Calculated properties

According to optB88-vdW//r²SCAN+rVV10, MoO2Cl2 adsorbed on a full inhibitor layer of pyridine (bound by pyridine → C5H4N* + ½ H2; 4.7 per nm²) on bare W(110) surface (1.48 nm² periodic slab model) (remark: not checked against measurements; it binds more strongly between the inhibitors; the adsorbed precursor is ionized, so this holds only at about one per cell) has a molecular ΔE_ads (negative for binding) of -1.03 eV.

At the RPBE//r²SCAN+rVV10 level, NH3 adsorbed on a full inhibitor layer of aniline (bound by aniline → C6H6N* + ½ H2; 1.9 per nm²) on bare Ru(0001) surface (1.57 nm² periodic slab model) (remark: r2SCAN+rVV10 missed its lab check on layers' densities and losses) shows a molecular ΔE_ads (negative for binding) of -0.09 eV.

According to rev-vdW-DF2//r²SCAN+rVV10, bis(ethylcyclopentadienyl)ruthenium adsorbed on a full inhibitor layer of acetylacetone (enol) (bound by Hacac + OH* → C5H7O2* + H2O; 3.3 per nm²), less one molecule per cell, on amorphous HfO₂ with 6.7 OH/nm² (1.19 nm² periodic slab model) (remark: not checked against measurements; crowded by its periodic images; one patch of a glass that a learned potential made) has a molecular ΔE_ads (negative for binding) of -0.71 eV.

According to rev-vdW-DF2//r²SCAN+rVV10, acetylacetone (enol) adsorbed on amorphous Si₃N₄ with 4.3 NH₂ and 4.3 NH per 100 Å² of surface (1.16 nm² periodic slab model) (remark: not checked against measurements; one patch of a glass that a learned potential made; the slab has a lower form) has a molecular ΔE_ads (negative for binding) of -0.67 eV.

At the r²SCAN+rVV10 level, butanoic acid adsorbed on methyl-functionalized amorphous SiO₂ (model of SiOCH) with 2.8 Si-CH₃/nm² and 1.4 OH/nm² (1.45 nm² periodic slab model) (remark: not checked against measurements; one patch of a glass that a learned potential made; the slab may have a lower form) shows a molecular ΔE_ads (negative for binding) of -0.97 eV.

At the rev-vdW-DF2//r²SCAN+rVV10 level, butanal adsorbed on amorphous Al₂O₃ with 7.2 OH/nm² (1.11 nm² periodic slab model) (remark: not checked against measurements; includes a surface proton's move; one patch of a glass that a learned potential made; the slab has a lower form) shows a molecular ΔE_ads (negative for binding) of -1.04 eV.

At the r²SCAN+rVV10 level, bis(ethylbenzene)molybdenum adsorbed on a full inhibitor layer of acetylacetone (enol) (bound by Hacac → C5H7O2* + ½ H2; 3.4 per nm²) on clean (100)-oriented TiN surface (1.78 nm² periodic slab model) (remark: not checked against measurements) shows a molecular ΔE_ads (negative for binding) of -0.68 eV.

According to HSE06-D3(BJ)//r²SCAN+rVV10, MoO2Cl2 adsorbed on a full inhibitor layer of ethanol (bound by EtOH + OH* → C2H5O* + H2O; 3.4 per nm²) on OH-terminated a-WO₃ (4.1 OH/nm²) as a model for tungsten native oxide (1.46 nm² periodic slab model) (remark: not checked against measurements; one patch of a glass that a learned potential made) has a molecular ΔE_ads (negative for binding) of -0.89 eV.